Computed values

Q: What does GGA-PBEsol give for the (010) SrBa surface in #65 (6.7 Å film)?
A: The average nearest-neighbour interatomic distance is 4.004 Å, the z_max − z_min of the slab's atomic positions is 3.324 Å and the minimum atomic pair distance r_min is 3.910 Å.

Task: estimate the r²SCAN result for the (10-10) surface of ThRhGa in P-62m (6.1 Å film).
Answer: average nearest-neighbour interatomic distance 2.682 Å, z_max − z_min of the slab's atomic positions 4.815 Å and minimum atomic pair distance r_min 2.570 Å

Task: estimate the GGA-PBEsol result for the (110) AgOsYLu surface in #216 (4.8 Å film).
Answer: average nearest-neighbour interatomic distance 2.740 Å, z_max − z_min of the slab's atomic positions 2.736 Å and minimum atomic pair distance r_min 2.676 Å

Q: What does GGA-PBEsol give for the (010) In₂SbAs surface in #8 (20.1 Å film)?
A: The average nearest-neighbour interatomic distance is 2.678 Å, the z_max − z_min of the slab's atomic positions is 18.73 Å and the minimum atomic pair distance r_min is 2.614 Å.

Task: estimate the GGA-PBE result for the (110) surface of TlAs in F-43m (9.0 Å film).
Answer: average nearest-neighbour interatomic distance 2.719 Å, z_max − z_min of the slab's atomic positions 7.308 Å and minimum atomic pair distance r_min 2.708 Å

Q: What does GGA-PBEsol give for the (010) Bi₄PO₄Cl surface in #12 (5.7 Å film)?
A: The average nearest-neighbour interatomic distance is 2.313 Å, the z_max − z_min of the slab's atomic positions is 4.151 Å and the minimum atomic pair distance r_min is 2.109 Å.

Task: estimate the GGA-PBEsol result for the (100) TaNO surface in #12 (12.4 Å film).
Answer: average nearest-neighbour interatomic distance 1.928 Å, z_max − z_min of the slab's atomic positions 10.89 Å and minimum atomic pair distance r_min 1.884 Å

Task: estimate the GGA-PBEsol result for the (100) surface of Ti7C2N5 in C2/m (9.4 Å film).
Answer: average nearest-neighbour interatomic distance 2.016 Å, z_max − z_min of the slab's atomic positions 8.743 Å and minimum atomic pair distance r_min 1.899 Å

Task: estimate the GGA-PBEsol result for the (0001) surface of AgMg3 in P63/mmc (7.3 Å film).
Answer: average nearest-neighbour interatomic distance 2.969 Å, z_max − z_min of the slab's atomic positions 5.143 Å and minimum atomic pair distance r_min 2.890 Å

Q: What does GGA-PBEsol give for the (11-20) Al₃Ga₂As₄Sb surface in #160 (8.1 Å film)?
A: The average nearest-neighbour interatomic distance is 2.457 Å, the z_max − z_min of the slab's atomic positions is 7.252 Å and the minimum atomic pair distance r_min is 2.424 Å.

Q: What does GGA-PBE give for the (11-20) BiAgAsI surface in #156 (6.4 Å film)?
A: The average nearest-neighbour interatomic distance is 2.749 Å, the z_max − z_min of the slab's atomic positions is 4.669 Å and the minimum atomic pair distance r_min is 2.612 Å.

Task: estimate the GGA-PBEsol result for the (11-20) NbScC₂ surface in #166 (9.5 Å film).
Answer: average nearest-neighbour interatomic distance 2.124 Å, z_max − z_min of the slab's atomic positions 7.883 Å and minimum atomic pair distance r_min 2.031 Å

Task: estimate the GGA-PBE result for a slab model of the (110) surface of HfC (about 10 Å thick, with Ti for the outermost Hf).
Answer: average nearest-neighbour interatomic distance 2.179 Å, out-of-plane distance between the outermost atoms 7.985 Å and nearest-neighbour distance from a substitution site to the rest of the slab 2.074 Å

Q: What does PBE+D3(BJ) give for a sheet of Sb2Te3 in R-3m (1 layer)?
A: The average nearest-neighbour interatomic distance is 3.022 Å, the out-of-plane distance between the outermost atoms is 7.412 Å and the lattice constant a is 4.234 Å.

Task: estimate the rev-vdW-DF2 result for a sheet of W2S3Se in P2/m (2 layers).
Answer: average nearest-neighbour interatomic distance 2.434 Å, out-of-plane distance between the outermost atoms 9.649 Å and average spacing between neighboring layers 6.235 Å

Task: estimate the GGA-PBEsol result for the (010) PdPtTe₄ surface in #14 (9.9 Å film).
Answer: average nearest-neighbour interatomic distance 2.679 Å, z_max − z_min of the slab's atomic positions 8.391 Å and minimum atomic pair distance r_min 2.655 Å